Calculated properties

At the DFT (r2SCAN) level, tetragonal Rh2UO6 (space group P42/mnm, #136) shows a volume of 11.8 Å³ per atom.

At the DFT (r2SCAN) level, orthorhombic Sc2TaMoC4 (space group Imma, #74) shows a volume of 11.4 Å³ per atom.

According to DFT-PBEsol, trigonal Na5TiNb3O12 (space group P3, #143) (window: 120 400) has a scattering efficiency of the strongest Raman line between 120 and 400 cm⁻¹ of 1017.1 10⁻⁹ per cm and steradian, a scattering efficiency of all the Raman lines between 120 and 400 cm⁻¹, longitudinal ones aside of 6570.0 10⁻⁹ per cm and steradian, a share of the strongest Raman line between 120 and 400 cm⁻¹ in the spectrum's area of 8 % and a highest vibration at Γ, without the longitudinal shift of 864 cm⁻¹.

According to r2SCAN+rVV10, AgMo6Se8 (space group R-3) has a volume of 20.4 Å³ per atom.

According to r2SCAN+rVV10, LiTlTe (space group F-43m) has a static dielectric constant of 41.9.

At the derived from G₀W₀@r2SCAN level, tetragonal NaSnTeI (space group P4/nmm, #129) shows a calculated band gap by G0W0 of 0.83 eV.

According to Boltzmann equation in PET-MAD (on a structure that the potential relaxed and DFT didn't), NaZn2InS4 (space group R-3m) (temperature: 300) has a free path beyond which half of the heat is carried at 300 K by the Boltzmann equation in a learned potential of 23.8 nm.

According to r2SCAN+rVV10, for the best-conducting or the mean polarisation, Ba2NbO2F3 (space group I-4m2) (wavelength: 633, thickness: 10) has an energy of the lowest plasmon for the best-conducting or the mean polarisation of 0.85 eV and a photon energy at which transitions between bands give an ε2 of 1 for the best-conducting or the mean polarisation of 0.81 eV.